DFT (PBEsol) gives Bi$_{2}$OSe$_{2}$ (#36) a Debye temperature from elastic wave velocities of 185.9 K.
r2SCAN meta-GGA predicts that W$_{5}$Pt (#65) has a Debye temperature from elastic wave velocities of 292.4 K.
DFT (PBEsol) gives TlK$_{2}$InCl$_{4}$ (#10) a Debye temperature from elastic wave velocities of 160.8 K.
DFT (PBEsol) gives CsKPdH2 (I4mm) a Debye temperature from elastic wave velocities of 134.9 K.
HSE06 hybrid DFT predicts that RuSbAs (Pmn21) has a Debye temperature from elastic wave velocities of 434.1 K.
DFT (PBEsol) gives KLi2BiS4 (I-42m) a Debye temperature from elastic wave velocities of 225.5 K.
DFT (PBEsol) predicts that Be$_{4}$ZnSe$_{5}$ (#160) has a Debye temperature from elastic wave velocities of 398.0 K.
DFT (PBEsol) gives Ba$_{2}$Ir$_{2}$AgRhB$_{4}$ (#21) a Debye temperature from elastic wave velocities of 316.5 K.
HSE06 hybrid DFT predicts that Ta$_{2}$CuRuNi$_{2}$Ga$_{2}$ (#21) has a Debye temperature from elastic wave velocities of 329.2 K.
DFT (PBEsol) predicts that MgHf$_{2}$Ti (#123) has a Debye temperature from elastic wave velocities of 267.1 K.
DFT (PBEsol) gives MoRh$_{2}$Zn (#123) a Debye temperature from elastic wave velocities of 450.5 K.
DFT (PBEsol) gives ordered Mg$_{0.2}$Cd$_{0.8}$Se (#119) a Debye temperature from elastic wave velocities of 189.7 K.